Simulation summary

hydroxylated monoclinic HfO2(001), with 7.6 bridging OH per nm², after adsorbing 7.6 HCl per nm², 1.05 nm² cell | r2SCAN+rVV10 | broken backbonds per supercell: 0.0